Calculated properties

With GGA-PBE, we obtain for Sc2Hf2Cu3Ag (space group I4mm) (remark: doubtful: it includes the strain energy of another functional's geometry) a mixing energy relative to ScHfCu2 and ScHfAg2 in the P4/mmm structure of 13.61 meV/atom.